Simulation summary

compound & symmetry & system & theory & remark & result & observed \\
\hline
Al4PAs3 & I-42m & - & r2SCAN+D3(BJ) & - & orientationally averaged effective hole mass (harmonic average) 0.293 m_0 & - \\
wurtzite ZnO & P63mc & -0.8% biaxial strain in the (0001) plane & WC & - & orientationally averaged effective hole mass (harmonic average) 0.456 m_0; energy difference ΔE with respect to the unstrained lattice 1.206 meV per atom; mean in-plane stress σ∥ (positive = tensile) -1.897 GPa & unstrained ZnO (P63mc): hole mass 0.59 m_e (overall value) \\
cubic perovskite MgKH3 & - & ε_[111] = -0.75%, uniaxial & mBJ & - & orientationally averaged effective hole mass (harmonic average) 1.121 m_0 & - \\
RbS3Cl & R3m & - & GGA-PBEsol & doubtful & orientationally averaged effective hole mass (harmonic average) 2.688 m_0 & - \\
GaInN2 & P3m1 & under biaxial strain of +2.4% in the (0001) plane, other dimensions fixed & GGA-PBEsol & doubtful: the gap is so narrow that the bands may be inverted & orientationally averaged effective hole mass (harmonic average) 0.090 m_0 & - \\
Al3PN2 & Cmc21 & - & optB88-vdW & doubtful & orientationally averaged effective hole mass (harmonic average) 1.701 m_0 & - \\
VRb3O8 & I-42m & - & GGA-PBEsol & doubtful & orientationally averaged effective hole mass (harmonic average) 4.010 m_0 & - \\
B4P3N & Cm & - & GGA-PBE & - & orientationally averaged effective hole mass (harmonic average) 0.361 m_0 & - \\
CaBe2P2 & P-3m1 & - & GGA-PBEsol & - & orientationally averaged effective hole mass (harmonic average) 0.261 m_0 & - \\
tetragonal perovskite TiPbO3 & - & at 15 gigapascals & GGA-PBEsol & - & orientationally averaged effective hole mass (harmonic average) 0.393 m_0 & - \\
Mg2ZnO3 & I4/mmm & +0.75% biaxial strain in the (001) plane & MS2 & - & orientationally averaged effective hole mass (harmonic average) 0.843 m_0 & - \\
LiRbSe & P4/nmm & lattice parameters set to RbLiS values & GGA-PBEsol & - & orientationally averaged effective hole mass (harmonic average) 0.787 m_0 & - \\
hexagonal Li3Sb & - & - & GGA-PBE & - & orientationally averaged effective hole mass (harmonic average) 0.431 m_0 & - \\
RbLiO & P4/nmm & - & LDA & doubtful & orientationally averaged effective hole mass (harmonic average) 1.349 m_0 & - \\
2H-SnS2 & P-3m1 & - & PBE+D3 & - & orientationally averaged effective hole mass (harmonic average) 0.805 m_0 & - \\
GaAlSb2 & P-4m2 & +2.4% biaxial strain in the (001) plane, other dimensions held & r²SCAN & - & orientationally averaged effective hole mass (harmonic average) 0.096 m_0; energy difference ΔE with respect to the unstrained lattice 12.19 meV per atom; mean in-plane stress σ∥ (positive = tensile) 2.680 GPa & - \\